Crystal; System; Functional; Frequency of the lowest Γ-point optical mode (negative values denote imaginary frequencies) [cm⁻¹]
zirconium disulfide; 2D form, with the lattice vectors of SnS2; DFT-PBE; 144.3